| Compound | Method | Shortest adsorbate-to-substrate C–Rh bond distance [angstrom] | d<sub>max</sub>(C-C) within the adsorbate [angstrom] |
|---|---|---|---|
| CH<sub>3</sub>CHCHCH<sub>2</sub> adsorbed on the Rh(100) surface | rev-vdW-DF2 | 2.10 | 1.50 |